Task: estimate the DFT-PBEsol result for CaZnGe2 (R-3m).
Answer: resistivity times mean free path, ρλ (along c) 26.06 10⁻¹⁶ Ω m²

Q: What does DFT-r2SCAN give for SrLa$_{2}$Zn$_{3}$ intermetallic (P4/mmm)?
A: The resistivity times mean free path, ρλ (along c) is 25.96 10⁻¹⁶ Ω m².

Q: What does DFT-r2SCAN give for BaNiSn3 (I4mm)?
A: The resistivity times mean free path, ρλ (along c) is 26.19 10⁻¹⁶ Ω m².

Task: estimate the DFT-r2SCAN result for LaPtP (P63/mmc).
Answer: resistivity times mean free path, ρλ (along c) 61.92 10⁻¹⁶ Ω m²

Q: What does DFT-r2SCAN give for Pt$_{2}$PdCu$_{3}$ intermetallic (P4/mmm)?
A: The resistivity times mean free path, ρλ (along c) is 11.18 10⁻¹⁶ Ω m².

Task: estimate the DFT-r2SCAN result for Zr2VC3 (P-3m1) (on the lattice of Ta2VC3).
Answer: resistivity times mean free path, ρλ (along c) 9.992 10⁻¹⁶ Ω m²

Task: estimate the DFT-r2SCAN result for NbCu$_{2}$Al$_{3}$ intermetallic (P4/mmm).
Answer: resistivity times mean free path, ρλ (along c) 15.37 10⁻¹⁶ Ω m²

Task: estimate the DFT-PBEsol result for BaPtSn$_{3}$ intermetallic (I4mm).
Answer: resistivity times mean free path, ρλ (along c) 25.61 10⁻¹⁶ Ω m²

Q: What does DFT-r2SCAN give for BaCu$_{2}$Al$_{3}$ intermetallic (P6/mmm)?
A: The resistivity times mean free path, ρλ (along c) is 14.35 10⁻¹⁶ Ω m².

Q: What does DFT-PBEsol give for Hf$_{2}$TaN$_{2}$ (hafnium tantalum nitride) (R3m)?
A: The resistivity times mean free path, ρλ (along c) is 19.44 10⁻¹⁶ Ω m².

Task: estimate the DFT-PBEsol result for LaTaSi (P4/nmm).
Answer: resistivity times mean free path, ρλ (along c) 35.76 10⁻¹⁶ Ω m² and Poisson's ratio (Hill average) 0.361

Task: estimate the GAM result for LaIrAu intermetallic (P$\bar{6}$m2) (remark: doubtful: it relaxed to a cell whose proportions differ from the given one's by over 8%).
Answer: resistivity times mean free path, ρλ (along c) 45.27 10⁻¹⁶ Ω m²

Q: What does DFT-r2SCAN give for Ca$_{2}$MgSi$_{3}$ (calcium magnesium silicide) (R$\bar{3}$m)?
A: The resistivity times mean free path, ρλ (along c) is 63.85 10⁻¹⁶ Ω m².

Task: estimate the DFT-r2SCAN result for YScIn intermetallic (P4/nmm).
Answer: resistivity times mean free path, ρλ (along c) 37.57 10⁻¹⁶ Ω m²

Q: What does DFT-PBEsol give for YAgZn intermetallic (P$\bar{6}$m2) (using the YAgAl cell parameters)?
A: The resistivity times mean free path, ρλ (along c) is 10.80 10⁻¹⁶ Ω m².

Q: What does DFT-PBEsol give for SrPtAs (strontium platinum arsenide) (P6$_{3}$/mmc)?
A: The resistivity times mean free path, ρλ (along c) is 71.90 10⁻¹⁶ Ω m².

Q: What does DFT-r2SCAN give for Sr$_{2}$Ir$_{3}$Cu intermetallic (R$\bar{3}$m)?
A: The resistivity times mean free path, ρλ (along c) is 37.10 10⁻¹⁶ Ω m².

Q: What does DFT-r2SCAN give for TiAuZn$_{4}$ intermetallic (P6/mmm) (using the ZrAuZn$_{4}$ cell parameters)?
A: The resistivity times mean free path, ρλ (along c) is 9.372 10⁻¹⁶ Ω m².

Task: estimate the DFT-r2SCAN result for Ti3C2N (P-3m1).
Answer: resistivity times mean free path, ρλ (along c) 19.23 10⁻¹⁶ Ω m²

Task: estimate the DFT-r2SCAN result for Y$_{3}$Mg$_{2}$In intermetallic (P4/mmm).
Answer: resistivity times mean free path, ρλ (along c) 23.39 10⁻¹⁶ Ω m²

Task: estimate the DFT-r2SCAN result for BaLaCd$_{2}$Zn$_{2}$ intermetallic (P$\bar{3}$m1) (using the BaLaAu$_{2}$Zn$_{2}$ cell parameters).
Answer: resistivity times mean free path, ρλ (along c) 25.37 10⁻¹⁶ Ω m²

Task: estimate the DFT-r2SCAN result for Au2AgSn2 (P-3m1).
Answer: resistivity times mean free path, ρλ (along c) 11.12 10⁻¹⁶ Ω m²

Task: estimate the DFT-r2SCAN result for LaIr2In2 (I4/mmm).
Answer: resistivity times mean free path, ρλ (along c) 12.14 10⁻¹⁶ Ω m²

Q: What does DFT-r2SCAN give for Ti3W2Al (P4/mmm)?
A: The resistivity times mean free path, ρλ (along c) is 41.93 10⁻¹⁶ Ω m².

Q: What does DFT-r2SCAN give for hexagonal vanadium diboride?
A: The resistivity times mean free path, ρλ (along c) is 6.146 10⁻¹⁶ Ω m².

Task: estimate the DFT-r2SCAN result for MgCuIn (I4mm).
Answer: resistivity times mean free path, ρλ (along c) 34.00 10⁻¹⁶ Ω m²

Q: What does DFT-r2SCAN give for Pt$_{2}$Zn$_{2}$Sn intermetallic (P$\bar{3}$m1)?
A: The resistivity times mean free path, ρλ (along c) is 13.71 10⁻¹⁶ Ω m².

Task: estimate the DFT-PBEsol result for Pd$_{2}$InCu$_{3}$ intermetallic (P4/mmm) (using the Pd$_{2}$AgCu$_{3}$ cell parameters).
Answer: resistivity times mean free path, ρλ (along c) 9.631 10⁻¹⁶ Ω m²

Task: estimate the DFT-PBEsol result for HfCuGe (P4/nmm).
Answer: resistivity times mean free path, ρλ (along c) 13.41 10⁻¹⁶ Ω m²

Task: estimate the DFT-r2SCAN result for LaRhSn3 (I4mm).
Answer: resistivity times mean free path, ρλ (along c) 21.35 10⁻¹⁶ Ω m²

Q: What does DFT-r2SCAN give for LaZrZn2Sb2 (P-3m1)?
A: The resistivity times mean free path, ρλ (along c) is 19.88 10⁻¹⁶ Ω m².

Q: What does DFT-PBEsol give for HfZrCSe (R3m) (using the HfZrCS cell parameters)?
A: The resistivity times mean free path, ρλ (along c) is 148.3 10⁻¹⁶ Ω m².